First-principles data

wurtzite Ga0.67Sc0.33N(0001) thin-film capacitor with its top and bottom Ag(111) electrodes shorted together, 8 cation planes thick, ordered alloy with zigzag chains of the rarer cation, fcc Ag strained to fit the film, abrupt single-domain model, at the interface that the polarization points away from by r2SCAN+rVV10 (remark: not checked against measurements) => areal density of Sc(film)–Ag(electrode) contacts 10.6 per nm², smallest interatomic separation between film-side Sc and electrode-side Ag 2.96 Å, average Sc(film)–Ag(electrode) contact distance 3.23 Å